Computed values

With AM05, we obtain for AgRbO2 (space group No. 63) a volume of 22 Å³ per atom. Calculations on ordered CuIn0.5Al0.5Te2 (space group No. 121) with Hartree-Fock yield a volume of 33 Å³ per atom.